With rev-vdW-DF2, we obtain for the reaction Ru(EtCp)2(g) + 37/2 O2(g) → Ru(s) + 14 CO2(g) + 9 H2O(g) (remark: this method missed its lab check, putting depositions too far uphill) an electronic contribution to the reaction energy of -76.09 eV, a Δ<sub>r</sub>G at 200 °C, p<sub>i</sub> = 1 bar for every gas of -77.74 eV, a Δ<sub>r</sub>G at 300 °C, p<sub>i</sub> = 1 bar for every gas of -78.18 eV and a Δ<sub>r</sub>G at 400 °C, p<sub>i</sub> = 1 bar for every gas of -78.62 eV.